{"formula": "Sc2In3Al3N8", "sg": "Cmm2", "xc": "LDA", "calculated band gap [eV]": 1.88}
{"formula": "InAl2Sb3", "sg": "P3m1", "case": "+1% uniaxial strain along [0001], other dimensions held", "xc": "GW (G0W0 from PBE)", "remark": "doubtful: the step to a band edge, which was taken from another method's bands, may not hold here", "calculated band gap [eV]": 1.11}
{"formula": "GeSc2Se2Te2", "sg": "I-4m2", "xc": "vdW-DF-cx", "remark": "doubtful: so small a gap may close between the k-points", "calculated band gap [eV]": 0.05}
{"formula": "GeBi2SeTe3", "case": "sheet", "xc": "GGA-PBE", "remark": "doubtful: the gap is so narrow that the bands may be crossed or inverted", "calculated band gap [eV]": 0.08}